At the r2SCAN+rVV10 level, the ligand transfer O* + SOCl2 → O-SOCl* + Cl*, which hands Cl to a top Sn atom (originally bonded to 5 O) on bare (110) surface of rutile SnO2 (1.29 nm² cell) (remark: sensitive to the slab's thickness) shows a chlorine-tin distance in the transition-state geometry, for the bond that forms of 2.55 Å, a sulfur-oxygen distance in the transition-state geometry, for the bond that forms of 2.40 Å, a r(S-Cl) at the TS, bond broken of 2.52 Å and a lower-bound estimate of the imaginary harmonic frequency at the transition state of 79 cm⁻¹.
At the r2SCAN+rVV10 level, the ligand transfer F* + SiCl4 → Cl* + SiFCl3, which hands Cl to a top Sn atom (originally bonded to 6 F) on SnF4(001) surface (1.65 nm² cell) shows a chlorine-tin distance in the transition-state geometry, for the bond that forms of 2.51 Å, a silicon-fluorine distance in the transition-state geometry, for the bond that forms of 1.91 Å, a r(Si-Cl) at the TS, bond broken of 2.27 Å, a r(F-Sn) at the TS, bond broken of 2.08 Å and a lower-bound estimate of the imaginary harmonic frequency at the transition state of 66 cm⁻¹.